Simulation summary

In2GaAlSb4 in Amm2 | PET-OMat-S (machine-learned potential) | formation energy: -0.11 eV per atom
KRhTe2 in R-3m | HSE06 | calculated band gap: 0.98 eV
TeSe3O8 in Pm | HSE06+D3(BJ) | calculated band gap: 4.85 eV
SrCdF4 in Cmc2_1 | PBEsol | volume: 15.8 Å³ per atom
Cu2FeSiSe4 in Fmm2 | PBEsol | lattice constant a: 7.738 Å | lattice constant b: 7.745 Å | lattice constant c: 10.87 Å | density: 5.375 g/cm³ | mean distance to the nearest neighbour: 2.348 Å
Gd6TeO12 in R-3 | SevenNet-l3i5 (machine-learned potential) | lowest optical phonon at the zone centre (negative if imaginary): 81.39 cm⁻¹
ordered CdS0.5Se0.5 in P6_3mc | evGW@r2SCAN (remark: doubtful: differences from other cells or methods may come from unequal k-meshes, smearings or other settings) | calculated band gap: 1.80 eV
ZrIrCu in Cmcm | SevenNet-0 (machine-learned potential) (remark: without LO-TO splitting) | highest zone-center phonon: 193 cm⁻¹
K2ScInI4Br2 in P-1 | LDA | volume: 36.7 Å³ per atom
TaCo2Ga in Fm-3m, -3.6% biaxial strain in the (001) plane, other dimensions held | HSE06 (remark: without LO-TO splitting) | highest zone-center phonon: 277 cm⁻¹
Ba2ScO3Cl in P4/nmm | LMBJ | electron effective mass: 0.86 electron masses
Cu2AlGaCl8 in C2 | SOGGA | highest zone-centre vibration of the computed cell: 481.9 cm⁻¹ | energy of mixing from CuGaCl4 and CuAlCl4 in the I-4 structure: 0.011 meV/atom